First-principles data

We ran SCAN on HfSiC2 (space group R3m, no. 160) and found that its V/N is 13.0 Å^3/atom.